Crystal, Symmetry, System, Theory, Result, lab value
Cs2LiLuCl6, Fm-3m, -, HSE06, computed electronic band gap 6.72 eV, -
NbRuB, Pmma, -, r2SCAN, enthalpy of formation -0.63 eV/atom, -
LiPbF3, Amm2, -, HSE06, computed electronic band gap 5.37 eV, -
MnP-type tungsten phosphide, #62, -, PBEsol, computed electronic band gap 0.00 eV, "band gap = 0 eV (B31, a metal, no gap)"
KLiCdO₂, #12, "neutral Cd monovacancy, Cd-rich", r2SCAN, defect formation enthalpy ΔHf 4.18 eV, -
zinc blende beryllium polonide, #216, -, HSE06, computed electronic band gap 2.20 eV, -
Zr₇Pd₁₃, #123, -, r2SCAN, magnetic moment per atom 0.00 μ_B/atom, -
trirutile-type lithium hexafluorotitanate, -, -, r2SCAN, computed Eg^dir 5.11 eV, -